one-shot HSE06 on r2SCAN+rVV10 orbitals and geometries gives an isolated slab with 6 metal-atom layers built from bulk ferroelectric Pca21 HfO₂ in the (100) orientation (Sc-doped in the outermost cation plane, 2 Hf replaced and 1 O removed per 1×2 cell of 51 Å², no adsorbates, polar axis c) (remark: the same calculation in r2SCAN+rVV10 missed its lab check; the doped film is only metastable with the dopants in the middle; includes a rearrangement of a face with the dopants in the middle) a ΔE_seg from the slab center, negative if favorable of -0.596 eV per Sc.